Calculated properties

| formula | symmetry | system | functional | remark | result |
|---|---|---|---|---|---|
| (101) face of alpha-cristobalite SiO2 carrying 4.9 hydroxyls per square nanometre as single silanols | - | surface O atom (bonded to Si, and to Hf of the adsorbate; 0.3 Å below the adsorbate-free surface's top heavy atom) beside the adsorbed product of the step Hf-O-H* + SiH3(NiPr2) → Hf-O-SiH3* + HNiPr2 (earlier: HfCl4 binds at O-H and loses Cl as HCl, then H2O replaces the grafted group's Cl with OH, releasing HCl (three times)), coverage 0.61 per nm² | r²SCAN on r²SCAN+rVV10 geometries | the product may have lower forms | O Bader charge (ground state) -1.45 e; atoms-in-molecules (AIM) charge on O with the core vacancy present and its charge counted -0.82 e |
| α-alumina | - | F_O-H_i pair, charge -2 | DFT (r2SCAN) | leaves out electrons in basins with no nucleus | average net Bader charge of 2 oxygen atoms at a distance of 2.8 Å from the defect centre -1.69 e; atoms-in-molecules (AIM) charge of one aluminum atom 2.9 Å from the defect's center 2.50 e; atoms-in-molecules (AIM) charge of one oxygen atom 2.9 Å from the defect's center -1.65 e; atoms-in-molecules (AIM) charge of one oxygen atom 3.0 Å from the defect's center -1.69 e; atoms-in-molecules (AIM) charge of one oxygen atom 3.1 Å from the defect's center -1.67 e; average net Bader charge of 2 oxygen atoms at a distance of 3.2 Å from the defect centre -1.69 e |
| monoclinic hafnium oxide | P2_1/c, No. 14 | Sn_Hf-V_O pair, charge 0, on the O site with 3 Hf at 2.04 to 2.14 Å | DFT (r2SCAN) | - | atoms-in-molecules (AIM) charge of one oxygen atom 2.9 Å from the defect's center -1.31 e; average net Bader charge of 2 oxygen atoms at a distance of 3.0 Å from the defect centre -1.31 e; average net Bader charge of 3 oxygen atoms at a distance of 3.1 Å from the defect centre -1.36 e; atoms-in-molecules (AIM) charge of one oxygen atom 3.5 Å from the defect's center -1.32 e; atoms-in-molecules (AIM) charge of one hafnium atom 3.8 Å from the defect's center 2.65 e; atoms-in-molecules (AIM) charge of one oxygen atom 3.9 Å from the defect's center -1.36 e |